Simulation summary

Within RPBE//r²SCAN+rVV10, the reaction O-SiH2I* + H2O → O-SiH2(OH)* + HI (co-reactant's ligand exchange; following O-H* + SiH2I2 → O-SiH2I* + HI; the grafted Si is bonded to one O of the surface) on amorphous SiO2 with 4.1 OH per nm² (1.45 nm² cell) (remark: not checked against measurements; one patch of a glass that a learned potential made) is found to have a binding energy before reaction (negative if bound) of -0.23 eV, an E_rxn (separated products vs. separated reactants) of -0.34 eV, a product-complex energy relative to the separated reactants (products adsorbed, not yet desorbed) of -0.33 eV and a ΔE_des of the gaseous product of -0.01 eV.
The V_{Mo}-Mg_{Mo} associate in molybdenum (Im-3m, cubic) (at the energy minimum of the migration path) was studied in DFT (PBEsol) (remark: a rival form or path lies close; this method missed its lab check), where its defect relaxation volume equals -4.5 Å3.
Within rev-vdW-DF2//r²SCAN+rVV10, the reaction [CH3S]* + Hf(NMe2)4 → NMe2* + [CH3S]Hf(NMe2)3 (Hf(NMe2)4 = tetrakis(dimethylamido)hafnium) at a full inhibitor layer of methanethiol (bound by MeSH + OH* → CH3S* + H2O; 3.3 per nm²), less one molecule per cell, on amorphous HfO2 with 6.7 OH per nm² (1.19 nm² cell) (remark: not checked against measurements; in the adsorbed product the ligand only bridges to the surface; one patch of a glass that a learned potential made) is found to have an energy change of reaction from isolated reactants to adsorbed products of -0.82 eV.
A Zn atom (neighbours O at 1.89, 1.90, 1.98 and 2.25 Å; nearest metal Ga at 2.70 Å; 4.62 Å from the defect) at an O vacancy (charge +1; the missing O was bonded to 1 In, 1 Ga and 1 Zn; nearest metals Ga at 1.5 Å, Zn at 2.0 Å, In at 2.4 Å, Zn at 3.0 Å and In at 3.6 Å) in low-density a-InGaZnO₄ model with ρ = 5.24 g·cm⁻³ was studied in LAK on r²SCAN geometries (remark: a learned potential made the glass; this form is never the stable one in HSE06), where its s-orbital spin population in the atom's PAW sphere equals 0.005 electrons, its atomic p spin population (PAW sphere) equals 0.005 electrons and its d contribution to the atomic spin moment inside the PAW sphere equals 0.002 electrons.
Within transition-state theory on ωB97M(2)//PBE0-D3(BJ) with Lindemann falloff, the gas-phase reaction HiPr-amd → CH3CH(CH3)NHC(CH3)NH + CH3CHCH2 (HiPr-amd: N,N'-diisopropylacetamidine) (remark: the same calculation in ωB97M-V missed its lab check on main-group rates) is found to have a log₁₀ of the unimolecular rate constant k_uni (s⁻¹) at 300 °C in 100 Pa of N₂ of -12.1.
In solute at the (10-11)[1-210] symmetrical tilt grain boundary in hcp Ru (0.66 nm² per solute atom) was studied in RPBE (remark: only its sign in r2SCAN was checked against measurements), where its Rice-Wang embrittlement energy per solute atom, signed negative for embrittlers and positive for cohesion enhancers, solute not redistributed after cleavage equals -1.84 eV.
HfCl₄ adsorbed on Cl-terminated Si(111), with one Cl on each top Si atom (not dissociated, surface concentration 0.87E14 cm-2) was studied in r²SCAN+rVV10, where its closest nonbonded contact between adsorbate Hf and surface Cl equals 4.36 angstrom and its largest Hf-Cl bond length change, adsorbed minus free molecule equals 0.003 angstrom.